Computed values

Ti2HfGeO8(010) surface [#71], film thickness 9.7 Å / BEEF-vdW (remark: doubtful: it includes the strain energy of another functional's geometry) / specific surface energy: 1.0 J/m2
Cu3Ag5(100) surface [#107], film thickness 9.9 Å / r2SCAN+SOC (remark: doubtful: it includes the strain energy of another functional's geometry) / specific surface energy: 1.1 J/m2
Cu8Ge(100) surface [#139], film thickness 7.6 Å / DFT (PBEsol) / specific surface energy: 1.7 J/m2
Ga5Ge [Cmmm], (010) surface, 11.9 Å film / SevenNet-0 (machine-learned potential) / specific surface energy: 0.3 J/m2
GaLaSe2(001) surface [#63], film thickness 8.4 Å / DFT (PBEsol) / specific surface energy: 1.0 J/m2
Al3PtNb2(10-10) surface [#194], film thickness 9.0 Å / r2SCAN meta-GGA / specific surface energy: 2.1 J/m2
WTaSi4(110) surface [#123], film thickness 9.1 Å / HSE06 hybrid DFT (remark: doubtful: it includes the strain energy of another functional's geometry) / specific surface energy: 2.6 J/m2
MgZn2S3 [Imm2], (010) surface, 11.6 Å film / r2SCAN meta-GGA / specific surface energy: 0.5 J/m2
MgY2 [Cmcm], (001) surface, 13.5 Å film / r2SCAN meta-GGA / specific surface energy: 1.0 J/m2
PtCo(110) surface [#141], film thickness 9.2 Å / r2SCAN meta-GGA (remark: doubtful: it includes the strain energy of another functional's geometry) / specific surface energy: 2.1 J/m2
TcP3 [Pnma], (010) surface, 7.7 Å film / rVV10 (remark: doubtful: it includes the strain energy of another functional's geometry) / specific surface energy: 1.6 J/m2
NiRhMo2(110) surface [#47], film thickness 4.4 Å / HSE06 hybrid DFT (remark: doubtful: it includes the strain energy of another functional's geometry) / specific surface energy: 2.5 J/m2